DFT results

formula & symmetry & case & theory & remark & result \\
\hline
h-BN & P63/mmc & Be on B's site next to Si on B's site, at the measured lattice, charge +1, spin 1/2, about C1 symmetry, nucleus: N with 2 B at 1.45 to 1.46 Å and 1 Be at 1.58 Å, with the most spin & r²SCAN on HSE06 geometries & in a test radical the isotropic part was over 25% off the all-electron value & ¹⁴N Fermi contact hyperfine constant 25.4 MHz; dipolar hyperfine coupling T of ¹⁴N (A∥ = A$_{iso}$ + 2T) 21.3 MHz \\
β-silicon nitride & - & substitutional Pb on the Si site (PbSi), charge -1, spin 1/2, about Cs symmetry, nucleus: N with 2 Si at 1.66 Å and 1 Pb at 2.12 Å, 2.12 Å from the atom with the most spin & DD-PBE0 on HSE06 geometries & this charge is never the stable one & ¹⁴N Fermi contact hyperfine constant 54.3 MHz; dipolar hyperfine coupling T of ¹⁴N (A∥ = A$_{iso}$ + 2T) 5.63 MHz; ¹⁴N nuclear quadrupole coupling constant -2.10 MHz; local spin population from Voronoi analysis 0.113 electrons \\
wurtzite AlN & P63mc & Pt on Al's site, charge +2, spin 1/2, about Cs symmetry, nucleus: N with 3 Al at 1.90 to 1.95 Å and 1 Pt at 1.97 Å, 1.97 Å from the atom with the most spin, mean of 2 alike & r²SCAN on HSE06 geometries & in a test radical the isotropic part was over 25% off the all-electron value & ¹⁴N Fermi contact hyperfine constant 16.4 MHz; dipolar hyperfine coupling T of ¹⁴N (A∥ = A$_{iso}$ + 2T) 10.6 MHz \\
α-gallium nitride & - & substitutional Sr on the Ga site (SrGa), charge +1, spin 1, about Cs symmetry, nucleus: N with 4 Ga at 1.92 to 1.96 Å, 2.84 Å from the atom with the most spin, mean of 2 alike & hybrid DFT (HSE06) & - & ¹⁴N Fermi contact hyperfine constant 2.41 MHz; dipolar hyperfine coupling T of ¹⁴N (A∥ = A$_{iso}$ + 2T) 1.73 MHz; ¹⁴N nuclear quadrupole coupling constant 0.23 MHz; η$_{Q}$ 0.49; local spin population from Voronoi analysis 0.061 electrons; integrated s spin density inside the atomic PAW sphere 0.003 electrons \\
Si2N2O & Cmc21 & P on Si's site next to P on Si's site, charge -1, spin 1/2, about C1 symmetry, nucleus: N with 2 Si at 1.71 to 1.74 Å and 1 P at 1.73 Å, 1.73 Å from the atom with the most spin & PBEsol on HSE06 geometries & this charge is never the stable one & ¹⁴N Fermi contact hyperfine constant -0.12 MHz; dipolar hyperfine coupling T of ¹⁴N (A∥ = A$_{iso}$ + 2T) 3.19 MHz; ¹⁴N nuclear quadrupole coupling constant -2.37 MHz; local spin population from Voronoi analysis 0.073 electrons \\
cubic diamond (carbon) & - & defect pair of substitutional Ge and substitutional N (GeC–NC), charge 0, spin 1/2, about Cs symmetry, nucleus: N with 2 C at 1.43 Å and 1 Ge at 1.73 Å, part of the defect, 2.02 Å from the atom with the most spin & hybrid DFT (HSE06) & - & ¹⁴N Fermi contact hyperfine constant 110 MHz; dipolar hyperfine coupling T of ¹⁴N (A∥ = A$_{iso}$ + 2T) 10.2 MHz; ¹⁴N nuclear quadrupole coupling constant -4.15 MHz; η$_{Q}$ 0.77; local spin population from Voronoi analysis 0.187 electrons; integrated s spin density inside the atomic PAW sphere 0.035 electrons \\
monoclinic zirconia & - & defect pair of substitutional F on the O site and substitutional N on the O site (FO–NO), charge -1, spin 1/2, on the O site with 4 Zr at a mean 2.21 Å and the O site with 3 Zr at a mean 2.09 Å, about C1 symmetry, nucleus: N with 4 Zr at 2.11 to 2.22 Å, part of the defect, 4.58 Å from the atom with the most spin & r²SCAN on HSE06 geometries & in a test radical the isotropic part was over 25% off the all-electron value & ¹⁴N Fermi contact hyperfine constant 0.15 MHz; dipolar hyperfine coupling T of ¹⁴N (A∥ = A$_{iso}$ + 2T) 0.08 MHz \\
hafnon (hafnium silicate) & - & defect pair of substitutional Al on the Si site and substitutional N on the O site (AlSi–NO), charge +1, spin 1/2, about C1 symmetry, nucleus: N with 1 O at 1.43 Å, 1 Al at 1.94 Å and 1 Hf at 2.15 Å, part of the defect and with the most spin & PBEsol on HSE06 geometries & this charge is never the stable one & ¹⁴N Fermi contact hyperfine constant 24.5 MHz; dipolar hyperfine coupling T of ¹⁴N (A∥ = A$_{iso}$ + 2T) 38.5 MHz; ¹⁴N nuclear quadrupole coupling constant -7.13 MHz; local spin population from Voronoi analysis 0.746 electrons \\